Crystal  Symmetry  Case  Theory  Remark  Result
ordered Fe3Sn0.5Ge0.5  P4/mmm  -  DFT-r2SCAN  -  volume 13.1 Å³ per atom
CuGa2Pt2Tb  Cmmm  (001) surface, sites: 2  RPA, on RPBE's structures  -  CO adsorption energy E_ads calculated within the random-phase approximation (RPA) -1.23 eV
NSb2Zr6  C2/m  (201) surface  DFT-r2SCAN  -  specific surface energy 1.72 J/m²
HoSbTe3  R-3m  -  DFT-HSE06  4f levels left out  calculated minimum vertical gap between the valence and conduction bands 1.12 eV
FeO6Sr4  C2/c  -  DFT-r2SCAN  -  elastic shear modulus 55 GPa; Young's modulus of elasticity 139 GPa
GeNi6Ti  P4/mmm  (111) surface, non-spin-polarized  DFT-r2SCAN  -  work function 4.37 eV
B6La3Ru8  Fmmm  (011) surface  DFT-PBEsol  -  work function 3.72 eV
CdAlSbS  Pca21  (010) surface  DFT-r2SCAN  -  specific surface energy 0.29 J/m²